First-principles data

According to DFT (LDA), a bilayer of H-MoSTe (S-Mo-Te from the bottom) midway between AbA BaB and AbA CbC stacking (sites lettered from the bottom, anions in capitals) (remark: not checked against measurements; rough, as the gap is nearly or fully closed) has a ΔE relative to AbA BaB stacking of 35.62 meV per unit cell, a vertical separation between the closest atomic planes of neighboring layers of 3.258 Å and a ΔV (top vacuum − bottom vacuum) of 2501.0 mV.